r2SCAN+rVV10 run on TaCuF8 (#20) finished: ΔE_f = -2.75 eV/atom
PBEsol run on V2Hf5Cr4Sc2Ba8As2O20 (#123) finished: ΔE_f = -2.72 eV/atom
r2SCAN+U run on Y2Cu2O5 (Pna21) finished: K_0 = 130 GPa
r2SCAN+rVV10 run on scandium sesquiselenide (Sc2Se3) (#12) finished: cell volume per atom = 23.8 Å3/atom
r2SCAN run on Ag2OF (#63) finished: cell volume per atom = 14.3 Å3/atom
r2SCAN run on NbSnBaN3 (#9) finished: cell volume per atom = 22.4 Å3/atom
r2SCAN+DMFT at 600 K with J = 0.95 eV and a fixed double counting run on Mn3Ta2Zr2 (#191), j: 0.95, double counting: fixed, kelvin: 600 finished: magnetic-ion contribution to the states at the poorer edge of the DMFT gap (0 if there is no gap or a wide band sets it) = 0.00 %
r2SCAN run on Pt5Ni3Co8 (#123) finished: net magnetization = 1.26 μB/atom
r2SCAN+rVV10 run on Sn3TiSb5 (#47) finished: ΔE_f = -0.10 eV/atom
vdW-DF-cx run on silicon(IV) sulfide (SiS2) (#14) finished: net magnetization = 0.00 μB/atom
r2SCAN+U run on Co2Li4Na2O5 (#31) finished: ΔE_f = -1.60 eV/atom
r2SCAN run on CoMo3 (#223) finished: calculated band gap = 0.00 eV
r2SCAN run on BeCo2 (#140) finished: maximum magnetic moment on an individual atom = 1.75 μB, net magnetization = 1.31 T, magnitude of the spin polarisation of the Fermi-level density of states = 56 %, magnetic energy difference ΔE = E_other − E_FM (lowest-energy other order) = 75 meV per magnetic atom
r2SCAN+rVV10 run on Au4TiLa2O2 (#11) finished: net magnetization = 0.00 μB/atom
r2SCAN+DMFT at 600 K with a fixed double counting run on NiAs-type chromium(II) telluride (#194), double counting: fixed, kelvin: 600 finished: magnetic-ion contribution to the states at the poorer edge of the DMFT gap (0 if there is no gap or a wide band sets it) = 0.00 %
r2SCAN run on NbNiSi (Pnma), (112) surface, no spin finished: work function = 4.59 eV
r2SCAN+rVV10 run on Mg10MnBi6Te2 (Pm) finished: volumetric mass density = 5.55 g/cm3, energy above the convex hull of competing phases = 33 meV per atom, cohesion energy = 2.61 eV/atom
r2SCAN run on V2BaSb2 (#127) finished: ΔE_f = -0.47 eV/atom
OFR2 run on Ni6TiSi (#123) finished: net magnetization = 0.00 μB/atom
r2SCAN run on Nb12CrO8 (#123) (remark: the magnetic order is undecided) finished: maximum magnetic moment on an individual atom = 0.55 μB, net magnetization = 0.02 T, magnitude of the spin polarisation of the Fermi-level density of states = 2 %, magnetic energy difference ΔE = E_other − E_FM (lowest-energy other order) = -0.7 meV per magnetic atom
PBEsol run on MoMn2Si (#225) finished: G = 127 GPa, Young's modulus (Y) = 332 GPa
PBEsol run on InPd6NiTe (#139) finished: volumetric mass density = 11.05 g/cm3, energy above the convex hull of competing phases = 45 meV per atom, N(E_F) = 0.74 per eV per atom
HSE06 run on α-arsenic(III) telluride finished: net magnetization = 0.00 μB/atom
r2SCAN run on IrCo3Mn2 (#156) finished: cell volume per atom = 12.5 Å3/atom
r2SCAN run on Al8Ga6ZnIrSc16 (#225) finished: G = 39 GPa, Young's modulus (Y) = 102 GPa
r2SCAN run on Mn4TiSc (#160), (01-15)-oriented surface finished: surface energy per unit area = 1.84 J m-2
r2SCAN+rVV10 run on InAsSe3 (C2/m) finished: volumetric mass density = 5.68 g/cm3, energy above the convex hull of competing phases = 9 meV per atom, cohesion energy = 3.16 eV/atom
r2SCAN run on Nb2SiO5 (#15) finished: cell volume per atom = 12.0 Å3/atom
G₀W₀@HSE06 run on CdTe2 (#205) finished: min. E_g^dir (G0W0, HSE06 start) = 1.54 eV, minimum direct gap minus fundamental gap (G0W0 on HSE06) = 0.30 eV
GW (G₀W₀@r2SCAN) run on BaCsSi2NH6F22 (#1), start: r²SCAN finished: calculated band gap = 10.79 eV
r2SCAN run on Na5PI2 (#166) finished: net magnetization = 0.00 μB/atom
r2SCAN run on Co2MnGe (Fm-3m), (111) surface finished: surface energy per unit area = 2.38 J m-2